Computed values

With RPBE//r2SCAN+rVV10, we obtain for the etch step Cl2(g) → 2 Cl (each on 1 Ir) (Cl2 breaking its Cl-Cl bond) on bare IrO2(110) (1.20 nm² cell) (remark: not checked against measurements; its electronic state is in doubt) a reaction energy (from the separated reactants to the product) of -2.91 eV.
With r2SCAN with semicore states, we obtain for an O atom (bonded to 1 In, 1 Ga and 1 Zn at 1.82 to 2.17 Å) in amorphous multicomponent oxide with In, Ga and Zn cations in a mole ratio of 2:1:3 (defect-free quenched configuration #2) (remark: such values missed their lab check; a learned potential made the glass; the sign means little, as η is near 1) a quadrupole coupling C_Q of ¹⁷O of 3.67 MHz.
Calculations on the gas-phase reaction Sc(OtBu)3 + NH3 → Sc(NH2)(OtBu)2 + tBuOH with PBE0-D3(BJ) (remark: not checked against measurements; the saddle lies below the separated products; the reactants first form a complex; the barrier from the reactants' complex may be much higher) yield an activation enthalpy at 298 K (one step, from separated reactants) of -37.4 kJ/mol and an activation entropy at 298 K and 1 bar (one step, from separated reactants) of -187 J/(mol K).
Calculations on the removal of one surface atom as IrH(g) on initially bare Ir(111), after adsorbing 1.3 H per nm² (0.76 nm² cell) with r2SCAN+rVV10 (remark: not checked against measurements; an upper bound) yield a removal energy (at the easiest site found, with any ligands taken from the surface) of 8.92 eV.
With HSE06 ΔSCF on r2SCAN+rVV10 geometries, we obtain for an O atom (in HO2; bonded to H and O, and to Zr of the surface) of reacted H2O2 (split into HO2 (on Zr) and H (on O)) on clean m-ZrO<sub>2</sub>(-111) (areal coverage of 0.75 per square nanometer) (remark: its lab check passed, but had no case like this; other products may be lower; less sure, as electrons probably drifted into a level that the hole pulls down) a core-level O 1s binding energy (from the vacuum level of the adsorbate-free surface, calibrated to one measured line) of 538.62 eV and a core-level O 1s binding-energy shift (relative to the substrate's own line) of 3.44 eV.
Calculations on wurtzite Al<sub>0.67</sub>Sc<sub>0.33</sub>N alloyed with Si at 8.33% of the metal sites and C at 8.33% of the non-metal sites (σ = 0, single SQS configuration, Al<sub>28</sub>Sc<sub>16</sub>Si<sub>4</sub>C<sub>4</sub>N<sub>44</sub>) with DFT-LDA (remark: not checked against measurements) yield a lattice constant a of 3.252 Å and a lattice constant c of 4.877 Å.
Calculations on the point defect Fe<sub>Ga</sub> in β-gallia (C2/m) (octahedral Ga site, charge +2, 3 unpaired electrons, no free-carrier scattering, averaged over directions) with r2SCAN + T-matrix and Boltzmann transport (remark: this method missed its lab check on dopants that give free carriers; the defect's scattering is probably a little low; leaves out scattering by the defect's spin or reorientation; the change in the bonds probably reaches beyond the atoms calculated) yield a lattice thermal conductivity at 300 K (1e17 defects/cm³) of 18.7 W/(m K), a lattice thermal conductivity at 300 K (1e18 defects/cm³) of 18.7 W/(m K), a lattice thermal conductivity at 300 K (1e19 defects/cm³) of 18.4 W/(m K), a lattice thermal conductivity at 300 K (1e20 defects/cm³) of 16.4 W/(m K) and a lattice thermal conductivity at 300 K (1e21 defects/cm³) of 9.97 W/(m K).
Calculations on gaseous PtF4 with r2SCAN-D4//PBE0-D3(BJ) (remark: spin-orbit coupling is treated only roughly) yield an energy of the broken-symmetry singlet relative to the triplet of 18.9 kJ/mol.
Calculations on Pd on Al's site at the antiphase boundary on (110) in IrAl (Pm-3m) (with a shift of 1/2[1-11], after sliding sideways from the ideal structure) with DFT (r2SCAN) yield a Bader charge of Pd (on the site nearest the fault plane) of -0.37 e, a distance from Pd to its nearest atom (on the site nearest the fault plane) of 2.593 Å, a Bader charge of Pd (far from the fault) of -0.22 e, a distance from Pd to its nearest atom (far from the fault) of 2.667 Å and a relaxation volume (far from the fault) of 2.8 Å³.
Calculations on a Ga atom (bonded to 4 O; 3.88 Å from the defect) at an O vacancy (charge +2; the missing O was bonded to 1 In and 3 Zn; nearest metals Zn at 2.2 Å, In at 2.4 Å, Zn at 2.8 Å, Ga at 3.0 Å and Zn at 3.0 Å) in amorphous In-Ga-Zn oxide (In:Ga:Zn = 1:3:6) with HSE06 on r2SCAN geometries (remark: such values missed their lab check; a learned potential made the glass) yield a quadrupole coupling C_Q of ⁷¹Ga of -9.9 MHz.
Calculations on the O-intercalated hcp Ru(0001) / hcp Ru(0001) junction at 28.1 O atoms per nm² (bottom-to-top order, close-packed directions parallel) with PBEsol + Landauer transport (remark: the same calculation in r2SCAN missed its lab check on sharp joins of pure metals; an idealized interface; tunneling, so only an order of magnitude; a lower structure may exist) yield a specific resistance of 223 fΩ m², a mean electron reflection probability of 99.7 % and a Landauer conductance per area of 0.004465 ×10¹⁵ S/m².
With B2GP-PLYP-D3(BJ)//ωB97X-D3(BJ), we obtain for gaseous Mo(NtBu)Br2⁻ (quartet, anion of: dibromo(tert-butylimido)molybdenum) (remark: a ground state's spin is unsure) an electronic energy of the doublet relative to the quartet of -0.13 eV.